Within r2SCAN + spin-orbit coupling, holes in the valence band of Tl2GeS3 (space group P-1) is found to have a highest power factor over relaxation time (300 K) of 12 ×10¹⁰ W/(m K² s), a highest power factor over relaxation time (600 K) of 30 ×10¹⁰ W/(m K² s) and a highest power factor over relaxation time (900 K) of 44 ×10¹⁰ W/(m K² s).